Si at the Σ13 (510)[001] symmetric tilt grain boundary in fcc Al, one solute atom per 1.22 nm² / RPBE (remark: the same calculation in r2SCAN missed its lab check) / solute binding energy at the most stable site relative to a substitutional site in bulk Al, negative if bound: -0.34 eV